{"formula": "Pb₂Si₂GeC₃", "sg": "Amm2", "xc": "WC", "theoretical E_gap [eV]": 0.00}
{"formula": "ZnCu₃Ca₄", "sg": "Pmm2", "case": "neutral Zn vacancy (V_Zn), 32-atom cell, from the pure elements", "xc": "PET-OMAD-S (machine-learned potential)", "E_f [eV]": 0.79}
{"formula": "NbTi₂C₂N (100) surface", "sg": "I4mm", "case": "9.2 Å film", "xc": "optB88-vdW", "theoretical E_gap [eV]": 0.00}
{"formula": "ZnCu₂RuY₄", "sg": "R3̄m", "case": "substitutional Fe impurity at the Cu site (Fe_Cu), 1 in 8", "xc": "HISS", "N(E) within ~0.4 eV of EF [states/eV per atom]": 0.478}
{"formula": "diplatinum silicide", "sg": "I4/mmm", "case": "substitutional Sb impurity at the Pt site (Sb_Pt), 12.5% Sb", "xc": "r2SCAN+SOC", "N(E) within ~0.4 eV of EF [states/eV per atom]": 0.384}
{"formula": "Sn₃Cu₄Au", "sg": "Pmm2", "case": "substitutional Pt impurity at the Au site (Pt_Au), 1 in 4", "xc": "r²SCAN", "ΔE_sub [eV]": 0.12}
{"formula": "ScLuY₂O₆ (010) surface", "sg": "P2₁/c", "case": "10.9 Å film", "xc": "r²SCAN", "EA [eV]": 1.84}
{"formula": "Al3As2Sb", "sg": "P63mc", "xc": "HSE06", "theoretical E_gap [eV]": 1.40}